As measured, LuVO4 (I41/amd) has a thermal conductivity of 9.77 W/(m K) (zircon type, along c) and a thermal conductivity of 8 W/(m K) (single crystal, along c, undoped, approximate literature average). HSE06 predicts that zircon-type lutetium orthovanadate (I41/amd) has a lattice thermal conductivity along a at 300 K by the Boltzmann equation in HSE06 of 5.96 W/(m K), a lattice thermal conductivity along b at 300 K by the Boltzmann equation in HSE06 of 5.96 W/(m K), a lattice thermal conductivity along c at 300 K by the Boltzmann equation in HSE06 of 7.39 W/(m K), a free path beyond which half of the heat is carried at 300 K by the Boltzmann equation in HSE06 of 25.6 nm, a mean lattice thermal conductivity with one isotope of each element at 300 K by the Boltzmann equation in HSE06 of 6.44 W/(m K) and a share of the heat-carrying phonons' scattering that is by four-phonon collisions at 300 K by the Boltzmann equation in HSE06 of 7.1 %. r2SCAN+rVV10 predicts that a (0001)-oriented Bi2SnSe4 surface (R-3m) has a surface energy of 0.15 J/m².